DFT results

With PET-OMAD-S (machine-learned potential), we obtain for trigonal H₆KNaRbRh (space group #156) a cell volume per atom of 16.8 Å^3/atom.

With r2SCAN, we obtain for D022 NbAl3 (space group I4/mmm) a cell volume per atom of 15.8 Å^3/atom.

With PET-OMAD-S (machine-learned potential), we obtain for monoclinic K₄Li₄SeTe₃ (space group #6) a cell volume per atom of 26.8 Å^3/atom.

Calculations on cubic MgRhScSn (space group #216) with r2SCAN+rVV10 yield a cell volume per atom of 18.4 Å^3/atom.